According to one-shot HSE06 on r²SCAN+rVV10 orbitals and geometries, an unsupported 6-cation-layer (100) slab cleaved from ferroelectric o-Hf0.5Zr0.5O2 (Pca21) (c as polar axis, alternating Hf and Zr planes, 1×2 cell, no passivation, 1 Ca for Hf with 1 O vacancy per cell of 51 Å², dopants in the sub-surface cation layer at the face lower in vacuum level before doping) (remark: the same calculation in r2SCAN+rVV10 missed its lab check; includes a move of the O vacancy to the surface; the doped film is only metastable with the dopants in the middle; includes a rearrangement of a face with the dopants in the middle) has a segregation energy of Ca from the film's middle, negative if favorable of -0.559 eV per Ca.
According to r²SCAN+rVV10, a free-standing (0001) film of 7 cation layers cut from wurtzite (P63mc) ZnO (2×2 cell, with 2 × (OH⁻ added on the positive face and H⁺ added on the negative face), doped with 1 Ca for Zn per 36 Å² cell, dopants in the outermost cation layer at the polarization's positive face) (remark: this method missed its lab check) has a segregation energy of Ca from the film's middle, negative if favorable of -1.249 eV per Ca.
At the LDA on r²SCAN+rVV10 geometries level, an unsupported 6-cation-layer (001) slab cleaved from ferroelectric o-ZrO2 (Pca21) (polar axis [001], 1×2 slab with 2 OH⁻ added to the positively poled face and 2 H⁺ to the negatively poled face, 1 Zr replaced by Ca and 1 O removed per 53 Å² cell, Ca in the outermost cation layer of the negatively poled face) (remark: the same calculation in r2SCAN+rVV10 missed its lab check; includes a lasting rearrangement of the host; includes a rearrangement of a face with the dopants in the middle) shows a segregation energy of Ca from the film's middle, negative if favorable of -0.872 eV per Ca.